At the PBEsol on r2SCAN geometries level, In_i in amorphous La2Si2O7 (q = +2, midgap Fermi level, mean over the most stable site in each supercell) (remark: not checked against measurements; a learned potential made the glass) shows a solution energy relative to bulk In of 1.23 eV and a solution energy relative to a free indium atom of -1.49 eV.
According to transition-state theory on ωB97M-V//r2SCAN+rVV10, the reaction O-H* + AlCl3 → O-AlCl2* + HCl (first ligand exchange) on OH-terminated anatase TiO2(001) with 4.7 terminal OH groups per nm² (1.28 nm² surface cell) (remark: r2SCAN+rVV10 missed its lab check on barriers) has a log₁₀ of the first-order rate constant for reaction from the adsorbed state, in s⁻¹, at 100 °C of 0.6, a log₁₀ of the first-order rate constant for reaction from the adsorbed state, in s⁻¹, at 200 °C of 3.1, a log₁₀ of the first-order rate constant for reaction from the adsorbed state, in s⁻¹, at 300 °C of 4.7 and a log₁₀ of the first-order rate constant for reaction from the adsorbed state, in s⁻¹, at 400 °C of 5.9.
At the rev-vdW-DF2 level, the band of the O-H stretch of hydrogen-bonded OH bonded to Si (the 2nd highest in wavenumber of 3 such; one mode per cell) at the reacting site after the step O-SiMe3* + Sn(NMe2)4 → O-Sn(NMe2)3* + SiMe3(NMe2) (earlier: SiMe3(NMe2) binds at O-H and loses NMe2 as HNMe2) on low-cristobalite SiO2(101) (single-silanol coverage: 4.9 nm⁻²) (cell area 1.6 nm²) (remark: such values missed their lab check in r2SCAN+rVV10; the product may have lower forms) shows a harmonic frequency of 3078 cm⁻¹.
According to HSE06 on r2SCAN geometries, an In atom (bonded to 5 O and 1 H; to 6 O without the defect; 2.40 Å from the defect) at interstitial H (charge -1; as H on metal; nearest metals In at 2.1 Å, In at 2.2 Å, In at 2.4 Å, In at 2.5 Å and In at 3.2 Å) in In2O3 with an amorphous structure (remark: such values missed their lab check, which had only other elements; a learned potential made the glass; usually not the lowest form at this charge; includes a lasting rearrangement of the glass) has a ¹¹⁵In nuclear quadrupole coupling constant (C_Q) of 151 MHz.
According to PBEsol ΔSCF on r2SCAN+rVV10 geometries, an O atom (bonded to Mo, and to Si of the surface; O-Mo 1.83 Å, O-surface Si 1.74 Å) of intact adsorbed MoO2Cl2 on clean (100) surface of silicon with p(2×2) ordering of buckled dimers (surface coverage 0.85 nm⁻²) (remark: its lab check passed, but had no case like this; at best metastable, as a reacted form is lower; less sure, as electrons probably drifted into a level that the hole pulls down) has an O 1s core ionization energy (relative to the vacuum level of the surface with no adsorbate, calibrated using one experimental peak) of 536.39 eV.
According to r2SCAN on HSE06 geometries, a Li interstitial adjacent to Fe substituting for Ga in wurtzite gallium nitride (space group P6_3mc, No. 186) (charge +1, spin 5/2, about Cs symmetry, nucleus: Ga with 4 N at 1.94 to 1.95 Å, 3.19 Å from the atom with the most spin, mean of 2 alike, the higher in isotropic coupling's size of 2 such) has a C_Q(⁶⁹Ga) of -2.90 MHz and an atomic spin population (Voronoi partitioning) of 0.011 electrons.
At the r2SCAN+rVV10 level, a free-standing (101) film of 6 cation layers cut from tetragonal (P42/nmc) HfO2 (indexed on a 3.6 × 3.6 × 5.2 Å cell, with 2 H2O taken up on each face, doped with 2 Al for Hf and 1 O vacancy per 45 Å² cell, dopants in the second cation layer at the face with the lower vacuum level before doping) (remark: not checked against measurements; includes the doped film's leaving its phase; sensitive to the arrangement of H) shows a mean Δ bond vector, doped vs undoped, cation layer 1 from the face with the higher undoped vacuum level of 0.08 Å, a mean Δ bond vector, doped vs undoped, cation layer 2 from the face with the higher undoped vacuum level of 0.19 Å, a mean Δ bond vector, doped vs undoped, cation layer 3 from the face with the higher undoped vacuum level of 0.36 Å, a mean Δ bond vector, doped vs undoped, cation layer 4 from the face with the higher undoped vacuum level of 0.47 Å, a mean Δ bond vector, doped vs undoped, cation layer 5 from the face with the higher undoped vacuum level of 0.73 Å and a mean Δ bond vector, doped vs undoped, cation layer 6 from the face with the higher undoped vacuum level of 0.89 Å.
According to r2SCAN, a N self-interstitial adjacent to Sc substituting for Al in wurtzite aluminum nitride (space group P6_3mc, No. 186) (charge -3, Cs symmetry, local vibrational mode: the highest of 3, mostly of atoms other than the defect's N) has a modal KE fraction (N neighbor, 2.28 Å from defect N) of 0.75, a fractional contribution to the mode kinetic energy from an Al atom in the neighbourhood of the defect of 0.13 and a fraction of the mode's kinetic energy localized on the defect's N atom of 0.10.
According to PBEsol on r2SCAN geometries, vacancy-assisted Au migration in molybdenum phosphide (MoP) (space group P-6m2, No. 187) (substitutional on the P site, paired with V_P) (remark: the same calculation in r2SCAN missed its lab check) has an E_a for diffusion at constant c_v of 1.69 eV.
At the r2SCAN with semicore states level, an O atom (bonded to 3 Ga at 1.86 to 1.91 Å) in non-crystalline Ga-Zn oxide of metal composition Ga:Zn = 2:1 (undefected host, quenched structure no. 7) (remark: such values missed their lab check; a learned potential made the glass) shows a NQCC C_Q for ¹⁷O of 5.05 MHz.
According to r2SCAN, an O monovacancy adjacent to Sc substituting for Zr in monoclinic zirconia (space group P2_1/c, No. 14) (O site (3 × Zr, 2.05–2.16 Å), q = +1) has an atoms-in-molecules (AIM) charge of one oxygen atom 2.0 Å from the defect's center of -1.31 e, an atoms-in-molecules (AIM) charge of one oxygen atom 2.1 Å from the defect's center of -1.31 e, an atoms-in-molecules (AIM) charge of one oxygen atom 2.3 Å from the defect's center of -1.36 e, an atoms-in-molecules (AIM) charge of one oxygen atom 2.4 Å from the defect's center of -1.35 e, an atoms-in-molecules (AIM) charge of one zirconium atom 2.8 Å from the defect's center of 2.62 e and an atoms-in-molecules (AIM) charge of one oxygen atom 2.9 Å from the defect's center of -1.32 e.
At the optB88-vdW//rev-vdW-DF2 level, Ru(acac)2(CO)2 adsorbed on Ru(0001) precovered with 12.6 Si per nm² (1.59 nm² cell, acac: acetylacetonate) (remark: the same calculation in rev-vdW-DF2 missed its lab check on clean surfaces; the surface itself rearranges; an adsorbed state may be short-lived; the layer has a lower arrangement that the search missed; the search may have missed a lower arrangement of the layer) shows a binding energy to the surface (negative if bound) of -1.30 eV and an adsorption energy penalty vs. the clean surface (positive = weaker binding) of 1.46 eV.
According to ωB97M-V//ωB97X-D3(BJ), the gas-phase dissociative ionization e⁻ + WCl5(NHtBu) → WCl4(NHtBu) + Cl⁺ + 2 e⁻ (remark: not checked against measurements) has a thermodynamic energy threshold E_thr at 0 K of 14.75 eV.
At the r2SCAN level, an O vacancy with added N near the interface of orthorhombic Hf0.5Zr0.5O2(100) on amorphous Al2O3 (0.0 Å into the amorphous Al2O3 from interface 1) (remark: one site in one model; shallow levels aren't counted; includes a wider rearrangement of the stack; a more oxidized form may be more stable; its depth differs with its charge) shows a favoured charge state with the Fermi level at the valence band edge of orthorhombic Hf0.5Zr0.5O2 of 5 e and a lowest-formation-energy charge state at the CBM of orthorhombic Hf0.5Zr0.5O2 of -1 e.
At the r2SCAN (VASP) level, As_Se at the (0001) I2 stacking fault in cadmium selenide (CdSe) (space group P6_3mc, No. 186) (q = -1) shows a Bader charge of As at the site nearest the fault plane of -0.7 e, a d_min(As–Cd) at the site closest to the fault plane of 2.554 Å, an off-center displacement of As at the site closest to the fault plane of 0.01 Å, a Bader charge of As far from the fault of -0.7 e, a minimum As–Cd distance far from the fault plane of 2.554 Å and a distance of the As atom from its ideal site in the bulk-like region far from the fault of 0.01 Å.
According to RPBE on r2SCAN+rVV10 geometries, lone iron atom on a free-standing one-layer 1T-SnS2 membrane with two S vacancies, one in each face and as near each other as possible (remark: not checked against measurements; assumes that the spin changes freely; a lower state that displaces an atom of the sheet isn't counted) has a penetration barrier through the sheet from the most stable site of 1.60 eV.
According to r2SCAN+rVV10, an O atom (in ClMoO2; bonded to Mo; one of 2 alike) of the adsorbed product of the step S-H* + MoO2Cl2 → S-MoO2Cl* + HCl on Ge(100)-2×1 surface saturated with H–Ge–Ge–SH dimers, all oriented the same way within a row (surface coverage 0.78 nm⁻²) (remark: the product may have lower forms) has a d(O–Mo) of 1.71 Å and a vertical offset Δz from the highest non-H atom of the pre-adsorption surface of -1.3 Å.
According to r2SCAN, tantalum nitride (TaN) (space group P-6m2, No. 187) (WC-type crystal, [2-1-13] tensile test, cell otherwise free to relax) has an ε_trans along [01-10] at ε_axial = +1% of -0.2 %, an ε_trans along [01-10] at ε_axial = +2.5% of -0.5 %, an ε_trans along [01-10] at ε_axial = +5% of -0.9 %, an ε_trans along [01-10] at ε_axial = +7.5% of -1.3 %, an ε_trans along [01-10] at ε_axial = +10% of -1.7 % and an ε_trans along [01-10] at ε_axial = +12.5% of -2.0 %.
At the harmonic transition-state theory on r2SCAN+rVV10//rev-vdW-DF2 level, the surface step H2O2* + Cl* → OOH* + HCl* on an Mo(110) slab carrying 8.9 preadsorbed Cl atoms per nm² (surface cell area 1.12 nm²) (remark: the same calculation in rev-vdW-DF2 missed its lab check on clean surfaces' barriers; an adsorbed state may be short-lived; only a state on top of the layer, and a chemisorbed one may have been missed; the saddle has no imaginary mode on a rigid slab; the layer rearranges into a higher form than its reference, and a lower one may exist; may be too fast, as any rise to the separated fragments isn't counted; a reactant or product has no intact minimum) shows a log10 of the forward rate coefficient in s⁻¹ per surface site at 200 °C, for unit coverages of the reactants of 4.3, a log10 of the forward rate coefficient in s⁻¹ per surface site at 300 °C, for unit coverages of the reactants of 5.4 and a log10 of the forward rate coefficient in s⁻¹ per surface site at 400 °C, for unit coverages of the reactants of 6.1.
According to B3LYP-D4/C-PCM, the intermediate in the aqueous cleavage of the Ge-O bond of Ge(OH)3-OSiH3 (a cluster model of SiGe's oxide) by H3PO4 (no further explicit waters, etchant at 1 mol/L, associative path; at this point: adduct) has a Ge–O distance to the leaving group of 2.150 Å.
According to HSE06, an O monovacancy adjacent to Mg substituting for Ti in tetragonal strontium titanate (space group I4/mcm, No. 140) (charge +1, spin 1/2, on the O site with 4 Sr and 2 Ti at a mean 2.49 Å, about C1 symmetry, nucleus: Sr with 11 O at 2.60 to 2.84 Å, 2.6 Å from the atom with the most spin) (remark: this charge is never the stable one; some of the distortion may be the host's own; the isotropic part lacks core polarization) has an a_iso(⁸⁷Sr) of 5.80 MHz and an axial part (A∥ − A_iso)/2 of the ⁸⁷Sr hyperfine interaction of -0.37 MHz.
According to r2SCAN, an O atom (bonded to 3 Ga; 3.48 Å from the defect) at interstitial H (charge -1; as a hydroxyl; nearest metals Ga at 2.4 Å, Ga at 2.5 Å, Ga at 2.7 Å, Ga at 3.3 Å and Ga at 3.3 Å) in amorphous Ga2O3 (remark: such values missed their lab check; a learned potential made the glass; metals trap two of the electrons; includes a lasting rearrangement of the glass) has a NQCC C_Q for ¹⁷O of 4.73 MHz and an electric-field-gradient (EFG) asymmetry η of 0.37.
At the r2SCAN level, a S monovacancy in zinc-blende ZnS (N↑ − N↓ equivalent to 0 μB at q = 0 and 1 μB at q = -1) (remark: from an extrapolated curve; such values missed their lab check) shows a ΔE_rel at q = -1, initial geometry q = 0 of 0.74 eV and a mean number of phonons emitted (Huang–Rhys factor) on relaxing in charge state -1 from the charge 0 geometry of 45.
According to LAK on r2SCAN geometries, an O atom (bonded to 2 In and 1 Ga; 3.87 Å from the defect) at an O vacancy (charge 0; the missing O was bonded to 4 In; nearest metals In at 1.7 Å, In at 1.9 Å, In at 2.3 Å, In at 2.4 Å and Ga at 3.5 Å) in amorphous In-Ga oxide (In:Ga = 2:1) (remark: such values missed their lab check; a learned potential made the glass; it may ionize in a larger cell) has a NQCC C_Q for ¹⁷O of 5.19 MHz.
According to r2SCAN, cleavage along a (111) plane doped with Si at Ir sites in iridium (Ir) (space group Fm-3m, No. 225) (Si areal density 3.91 nm⁻², i.e. 1 per 4 in-plane primitive cells, uncharged cell, interlayer spacing 2.22 Å at the cut) (remark: not checked against measurements) has an ideal work of separation to form two relaxed surfaces of 4.63 J m⁻².
At the r2SCAN level, a W interstitial in monoclinic hafnium oxide (N↑ − N↓ equivalent to 1 μB at q = +3 and 0 μB at q = +2) (remark: the host also self-traps holes; such values missed their lab check) shows a spectral width of the emission at T = 0 K (h⁺ capture, initial q = +2) of 0.46 eV.
At the TASK on r2SCAN geometries level, CdTe (F-43m) with Sb replacing 3.12% of the Te atoms (4.5×10²⁰ cm⁻³) (neutral dopants in a periodic supercell, lattice constants fixed at the undoped r2SCAN+rVV10 values, without SOC) (remark: the same calculation in HSE06 missed its lab check) shows an energy upshift ΔE of the fundamental absorption edge of 0.099 eV.
At the HSE06 on r2SCAN geometries level, an O atom (bonded to 3 In and 1 Ga; 2.87 Å from the defect) at an O vacancy with one H 4.1 Å away (charge -1; as H on metal; the missing O was bonded to 3 In and 1 Ga; the metals nearest to the vacant site are In at 1.6 Å, In at 1.7 Å, In at 2.5 Å, In at 3.3 Å and In at 3.4 Å) in amorphous phase of In-Ga-Zn-O with 4:1:1 cation stoichiometry (remark: such values missed their lab check; a learned potential made the glass; it may ionize in a larger cell; metals trap two of the electrons, and in HSE06 such forms are almost never as stable as charge +1) shows a NQCC C_Q for ¹⁷O of -1.93 MHz.
At the r2SCAN+rVV10 on r2SCAN geometries level, Rh_i in amorphous TiSi2O6 (q = +3, midgap Fermi level, mean over the most stable site in each supercell) (remark: not checked against measurements; a learned potential made the glass) shows a solution energy relative to bulk Rh of 3.32 eV and a solution energy relative to a free rhodium atom of -2.47 eV.
At the PBEsol on r2SCAN geometries level, Ir on Al's site in RhAl (space group Pm-3m) (rich limits set by the pure elements or spontaneous vacancies, ignoring other compounds) (remark: not checked against measurements) shows a solution energy of Ir under Rh-rich conditions, relative to bulk Ir of 1.10 eV and a solution energy of Ir under Al-rich conditions, relative to bulk Ir of 3.03 eV.
According to r2SCAN+rVV10, the Pd adatom on single-layer 1T-PtS2 has a nearest-neighbor S distance at the lowest-energy site of 2.42 Å, an adatom height at the lowest-energy site, relative to the outermost atom of the clean surface of 1.38 Å, a Bader charge at the most stable site of 0.26 e and an abs(m_s) of the adatom from Hirshfeld partitioning, lowest-energy adsorption site of 0.00 μ_B.
According to LAK on r2SCAN geometries, an O atom (bonded to 2 In and 2 Zn; 2.97 Å from the defect) at an O vacancy holding one H (charge -1; as H on metal; the missing O was bonded to 4 Zn; nearest metals Zn at 1.8 Å, Zn at 1.9 Å, Zn at 2.1 Å, Zn at 2.1 Å and Ga at 3.5 Å) in amorphous phase of In-Ga-Zn-O with 5:1:6 cation stoichiometry (remark: such values missed their lab check; a learned potential made the glass; it may ionize in a larger cell; metals trap two of the electrons, and in HSE06 such forms are almost never as stable as charge +1) has a NQCC C_Q for ¹⁷O of -1.45 MHz.